Calculated properties

Task: estimate the PET-OMAD-S (machine-learned potential) result for ZrWNbC3 (P3m1).
Answer: lowest zone-centre optic mode frequency (negative when imaginary) 110.0 cm-1